HfSr₂Se₄ (P2₁/m), at the lattice parameters of Ba₂HfSe₄ | DFT-PBEsol | directionally averaged hole effective mass (harmonic mean) 1.099 m_0